First-principles data

formula & system & method & remark & C_Q(¹⁷O) [MHz] & quadrupole asymmetry parameter η \\
\hline
a-InGaZnO₄ (low density, 5.24 g/cc) & O atom (bonded to 2 In, 1 Ga and 1 Zn; 2.40 Å from the defect) at an O vacancy holding one H (charge +1; as H on metal; the missing O was bonded to 2 In, 1 Ga and 1 Zn; nearest metals Ga at 1.8 Å, Zn at 2.0 Å, In at 2.5 Å, In at 3.1 Å and In at 3.7 Å) & r2SCAN meta-GGA & such values missed their lab check; a learned potential made the glass & 1.67 & 0.28 \\